Calculated properties

Task: estimate the PBEsol result for Ba3Cu2P4 (C2/m) (on the lattice of Ba3Ag2P4).
Answer: electronic density of states near the Fermi level (within about 0.2 eV) 0.164 states/eV per atom

Task: estimate the MS-PBEl result for Cu6InLa2 (P-3m1, #164).
Answer: electronic density of states near the Fermi level (within about 0.2 eV) 0.533 states/eV per atom

Task: estimate the r2SCAN+rVV10 result for SiGe8C (R3m).
Answer: calculated band gap 0.00 eV

Q: What does PBEsol give for CaRh5 (P6/mmm, #191)?
A: The cell volume per atom is 16.5 Å³/atom.

Q: What does r2SCAN+D3(BJ) give for Hf2TaS5Te (P3m1) (+1.6% biaxial strain in the (0001) plane)?
A: The length of lattice vector a is 3.636 angstrom, the lattice constant c is 18.07 angstrom, the theoretical density is 6.630 g/cm^3, the mean distance to the closest neighbouring atom is 2.562 angstrom, the min. S–1NN distance is 2.502 angstrom and the maximum distance from S to its first-shell neighbors is 2.544 angstrom.

Q: What does OFR2 give for Ir4MgSc (F-43m, #216) (-0.5% uniaxial strain parallel to [111])?
A: The electronic density of states near the Fermi level (within about 0.2 eV) is 0.871 states/eV per atom.

Task: estimate the CHGNet 0.3.0 (machine-learned potential) result for NbPd2 (Immm) (+1% uniaxial strain along [100]).
Answer: cell volume per atom 16.0 Å³/atom

Q: What does HSE12s give for Au6BBi2 (Fm-3m, #225) (fixed Pd6BBi2 cell)?
A: The electronic density of states near the Fermi level (within about 0.2 eV) is 0.353 states/eV per atom.

Task: estimate the PBEsol result for W3Pt (Pm-3n) (+2% biaxial strain in the (001) plane).
Answer: electronic density of states near the Fermi level (within about 0.2 eV) 0.926 states/eV per atom, energy relative to the unstrained structure 25.17 meV per atom and average in-plane stress (tensile positive) 12.57 GPa

Q: What does PBEsol give for Cu2Ta (Immm, #71) (remark: without LO-TO splitting)?
A: The ω_max(Γ) is 214 cm-1.

Task: estimate the HSE06 result for Hg2KPSe4 (I222, #23).
Answer: calculated band gap 0.94 eV

Task: estimate the PBEsol result for AlCo8Fe4Si3 (Pm-3m, #221).
Answer: cell volume per atom 10.8 Å³/atom